HSE06 on r2SCAN geometries run on an extra Ir atom in amorphous SiOCN with 11% H, charge +2, Fermi level at mid-gap, mean over cells' lowest sites (remark: not checked against measurements; the glass is a bond-switching model) finished: E_sol (ref. free Ir atom) = -0.57 eV
r2SCAN+rVV10 on rescaled r2SCAN geometries run on WN (tungsten mononitride) (Pm3̄m, #221), S at a vacancy trap on the W sublattice, S at W vacancy, 3 W and 3 N neighbours, host N displaced off lattice sites, vacancy formation included, S₂ gas and elemental W references (remark: not checked against measurements) finished: solution energy E_sol excluding zero-point energy = 2.65 eV, ZPE-corrected solution energy (ZPE from r2SCAN) = 2.70 eV
RPBE on r2SCAN geometries run on Ta5N6 (P63/mcm), interstitial Cd (remark: not checked against measurements) finished: solution energy of Cd relative to bulk Cd = 4.69 eV
r²SCAN run on Ta4N3 (I4/mmm), interstitial Fe, vacancy-ordered rock-salt structure (remark: not checked against measurements; the ideal crystal is unstable in this method) finished: solution energy of Fe relative to bulk Fe = 4.14 eV
optB86b-vdW on r2SCAN geometries run on Mo₂C (dimolybdenum carbide) (Pbcn, #60), vanadium-on-Mo substitution (remark: not checked against measurements) finished: solution energy of V relative to bulk V and bulk Mo = -0.65 eV
PBE0-D3(BJ) on r2SCAN+rVV10 geometries run on vitreous ZrSiO₄, one H2 molecule, most stable location in one simulation box, center-to-nearest-atom distance in undisturbed glass: 2.81 Å, shortest contact: H···O 2.61 Å (remark: not checked against measurements; a learned potential made the glass) finished: incorporation energy relative to the isolated gas species (negative if bound) = -0.16 eV
optB86b-vdW on r2SCAN geometries run on TiSi (titanium monosilicide) (Pnma, #62), Pt-on-Si substitution (remark: not checked against measurements) finished: solution energy of Pt relative to bulk Pt and bulk Si = 0.48 eV
r²SCAN run on Ta₂AlC (P6₃/mmc, #194), Li-on-Al substitution (remark: not checked against measurements) finished: solution energy of Li relative to bulk Li and bulk Al = 1.19 eV
HSE06 on r2SCAN geometries run on interstitial Y solute atom in hydrogenated amorphous silicon carbonitride SiCN:H (21% H), charge 0 e, most stable site in each amorphous cell, cell-averaged (remark: not checked against measurements; the glass is a bond-switching model; the guest binds to a flaw of the glass in some cells; the glass settled further in some cells) finished: E_sol (ref. free Y atom) = -5.22 eV
r²SCAN run on Ni₃Si (trinickel silicide) (Pm3̄m, #221), Ge-on-Si substitution, element-rich limits at μi = μi(pure element) or where a vacancy formation energy reaches zero, other compounds neglected (remark: not checked against measurements) finished: solution energy of Ge under Ni-rich conditions, relative to bulk Ge = -0.94 eV, solution energy of Ge under Si-rich conditions, relative to bulk Ge = 0.80 eV
RPBE on r2SCAN geometries run on Ti₅Si₃ (pentatitanium trisilicide) (P6₃/mcm, #193), K-on-Si substitution (remark: not checked against measurements) finished: solution energy of K relative to bulk K and bulk Si = 8.11 eV
r²SCAN run on RuAl (ruthenium aluminide) (Pm3̄m, #221), In-on-Al substitution (remark: not checked against measurements) finished: solution energy of In relative to bulk In and bulk Al = 2.05 eV